DFT results

We ran DFT (r2SCAN) on GaCd3Sr (space group I4mm) and found that its D_calc is 6.557 g/cm3, its mean nearest-neighbor separation is 2.865 Å, its length of lattice vector a is 4.609 Å, its c lattice constant is 11.79 Å and its average distance from the Cd site to its first coordination shell is 2.828 Å.
When ordered Cs0.5Li0.5I (space group P4/nmm) is calculated with DFT-PBEsol (remark: without LO-TO splitting), the highest-frequency Γ mode without LO–TO splitting is 328 cm⁻¹.